First-principles data

Crystal, Symmetry, Case, Theory, Remark, Formation energy [eV]
tetragonal As1 Ca1 Li1, "P4/nmm, no. 129", "neutral arsenic-on-lithium antisite defect, 24 atoms per supercell, pure elements as reference", r2SCAN, -, 2.8
HfNi6Si4, P-6m2, "neutral H interstitial, 33-atom cell, from the pure elements", HSE06, doubtful: it includes the strain energy of another functional's geometry, 0.6
tetragonal Ga1 La2 Zn7, "P-4m2, no. 115", "neutral zinc-site vacancy (site 2 of 5), 30 atoms per supercell, pure elements as reference", LDA, -, 1.2
rhombohedral Ga3 Rh4 Sc1, "R-3m, no. 166", "neutral scandium-on-rhodium antisite defect (14-fold site), 32 atoms per supercell, pure elements as reference", r2SCAN, -, 1.0
Ti2PdCu2, P4/nmm, "neutral Ti-on-Pd antisite, 40-atom cell, from the pure elements", PBEsol, -, 1.9
monoclinic Ag1 Ni1 S4, "P2/c, no. 13", "neutral nickel-on-silver antisite defect, 24 atoms per supercell, pure elements as reference", HSE06, doubtful: it includes the strain energy of another functional's geometry, -0.6
AgAuCl4, -, "neutral Cl vacancy (2-fold site) in a sheet, 36-atom cell, from the pure elements", PBEsol, -, 1.6
cubic Al4 Cu1 Ni3, "Im-3m, no. 229", "neutral oxygen interstitial, 32 atoms per supercell, pure elements as reference", vdW-DF2, doubtful: it includes the strain energy of another functional's geometry, -0.6
rhombohedral As3 Ge1 Te3 Y8, "R-3m, no. 166", "neutral hydrogen interstitial, 30 atoms per supercell, pure elements as reference", HSE06, doubtful: it includes the strain energy of another functional's geometry, -0.5
Ti3CAsN, P-3m1, "neutral C vacancy, 48-atom cell, from the pure elements", r2SCAN, -, 2.6
AuHS, Aem2, "neutral S-on-Au antisite, 48-atom cell, from the pure elements", LDA, doubtful: it includes the strain energy of another functional's geometry, 1.1
trigonal C3 Nb3 Ta1 W2, "P3m1, no. 156", "neutral tungsten-on-niobium antisite defect (site 3 of 3), 36 atoms per supercell, pure elements as reference", HSE06, doubtful: it includes the strain energy of another functional's geometry, 1.0
monoclinic In2 Se4 Sn1 Y1, "P2/m, no. 10", "neutral tin-on-indium antisite defect (site 1 of 2), 32 atoms per supercell, pure elements as reference", HSE06, doubtful: it includes the strain energy of another functional's geometry, -0.1
monoclinic Ca2 Fe1 O6 Sb1, "P2_1/c, no. 14", "neutral helium interstitial, 40 atoms per supercell, pure elements as reference", r2SCAN, not the ground state, 1.7
trigonal C1 N1 Ta2, "P-3m1, no. 164", "neutral carbon-site vacancy, 32 atoms per supercell, pure elements as reference", HSE06, doubtful: it includes the strain energy of another functional's geometry, 1.6
tetragonal Au4 Hf2 Sn4 Zr1, "I-42m, no. 121", "neutral tin-site vacancy (site 2 of 2), 33 atoms per supercell, pure elements as reference", HSE06, doubtful: it includes the strain energy of another functional's geometry, 3.6
trigonal As2 Ga1 In5 P4, "P3m1, no. 156", "neutral arsenic-on-indium antisite defect (site 5 of 5), 36 atoms per supercell, pure elements as reference", PBEsol, -, 1.7
hexagonal La1 Ni1 P2 Sc1, "P6_3mc, no. 186", "neutral lanthanum-on-scandium antisite defect, 30 atoms per supercell, pure elements as reference", HSE06, doubtful: it includes the strain energy of another functional's geometry, 1.2
Sn3Ge3Si10, Cm, "neutral Sn interstitial, 32-atom cell, from the pure elements", SevenNet-l3i5 (machine-learned potential), -, 2.7
cubic As12 La1 Os4, "Im-3, no. 204", "neutral arsenic-on-osmium antisite defect, 34 atoms per supercell, pure elements as reference", optB88-vdW, doubtful: it includes the strain energy of another functional's geometry, 2.2
Hf6O, P-31m, "neutral N interstitial, 28-atom cell, Hf-rich", MACE-MPA-0 (machine-learned potential), -, -3.7
Hg5ZnTe6, P3m1, "neutral Te vacancy (site 6 of 6), 48-atom cell, from the pure elements", HSE06, doubtful: it includes the strain energy of another functional's geometry, 1.6
rhombohedral Ge2 Hf1 Zr1, "R-3m, no. 166", "neutral germanium-site vacancy, 52 atoms per supercell, pure elements as reference", PBEsol, -, 2.6
triclinic Ge2 Si7 Sn1, "P1, no. 1", "neutral silicon-site vacancy (site 6 of 7), 30 atoms per supercell, pure elements as reference", HSE06, doubtful: it includes the strain energy of another functional's geometry, 2.7
tetragonal Al1 Ca2 Ge4 Pt3, "P-4m2, no. 115", "neutral calcium self-interstitial, 30 atoms per supercell, pure elements as reference", PBEsol, -, 2.3
tetragonal La2 Nb1 O5, "I4/m, no. 87", "neutral fluorine interstitial, 32 atoms per supercell, pure elements as reference", r2SCAN+D3(BJ), -, -1.7
CaMnAsH, P4/nmm, "neutral H vacancy, 32-atom cell, from the pure elements", SOGGA, doubtful: it includes the strain energy of another functional's geometry, 0.8
ScFe2Pt9, P4/mmm, "neutral Pt vacancy (site 3 of 4), 24-atom cell, from the pure elements", MS1, not the ground state; doubtful: it includes the strain energy of another functional's geometry, 2.1
LiSb3O8, P21/c, "neutral O vacancy (site 1 of 4), 48-atom cell, from the pure elements", PBEsol, -, 3.1
hexagonal Ga1 Hf4 N2 Sn1, "P-6m2, no. 187", "neutral oxygen interstitial, 32 atoms per supercell, pure elements as reference", MACE-MPA-0 (machine-learned potential), -, -4.0
hexagonal Hf1 Zr2, "P6/mmm, no. 191", "neutral hafnium self-interstitial, Zr-rich limit, 36-atom supercell", r2SCAN, -, 4.7
orthorhombic B4 Co2 Ta1, "Immm, no. 71", "neutral tantalum-site vacancy, 35 atoms per supercell, pure elements as reference", PBEsol, -, 3.8